Calculated properties

| Formula | Space group | Case | Theory | Remark | Ballistic conductance per width [G₀/nm] | Ballistic conductance per cross-sectional area [×10¹⁵ S/m²] | Ratio to the bulk's ballistic conductance per area | Ratio to the bulk's conductivity (at the same constant relaxation time) |
|---|---|---|---|---|---|---|---|---|
| tantalum monocarbide (TaC) | Fm-3m | freestanding 0.39-nm-thick (111)-oriented thin film, 3 atomic planes, both outermost planes Ta, [10-1] transport at 300 K | PBEsol on rescaled r2SCAN geometries | not checked against measurements | 5.76 | 1.16 | 1.07 | 0.420 |